{"formula": "E-Al18Cr2Mg3(100)", "case": "outermost layer MgAl4, subsurface 2 Al", "xc": "r²SCAN", "electron work function [eV]": 4.0}
{"formula": "scheelite-type VScO4", "sg": "I4_1/a", "case": "Si(V) defect", "xc": "r2SCAN with HSE06 band edges", "zero-phonon line for electron capture in charge state 0 [eV]": 3.11, "reorganization energy for electron capture by the q = 0 defect [eV]": 1.04, "avg. phonon energy (e⁻ capture at q = 0) [meV]": 61, "lower limit of the Huang-Rhys parameter for electron capture at q = 0": 16.9, "classical activation energy for non-radiative electron capture by a centre of charge 0 [eV]": 1.03, "vertical emission energy for radiative electron capture by the 0 state [eV]": 2.07}